First-principles data

SiF$_3$N(CH$_3$)$_2$* on Si-terminated Mo$_5$Si$_3$(110) by rev-vdW-DF2 → C-N bond length of the adsorbed species 1.46 angstrom, N-Si bond length of the adsorbed species 1.68 angstrom, Si-F bond length of the adsorbed species 1.59 angstrom